DFT results

Formula; Symmetry; Case; Theory; Surface energy [J/m²]
tetragonal Ti2Cu3(103) surface; P4/nmm; -; r2SCAN+rVV10; 2.58
rhombohedral Tm2Zn17(01-11) surface; R-3m; -; r²SCAN; 1.25
CaPb2RuO6; P21/c; (001) surface; r²SCAN; 0.70
monoclinic Ti5O2(22-1) surface; C2/c; -; r²SCAN; 2.03
Y2O2Se; I4/mmm; (001) surface; r2SCAN+rVV10; 1.11
trigonal SrGe2(11-22) surface; -; -; r2SCAN+rVV10; 0.76
rhombohedral Th2C(0001) surface; R-3m; -; r²SCAN; 0.73
monoclinic ScZr4N(310) surface; C2/c; -; r²SCAN; 1.80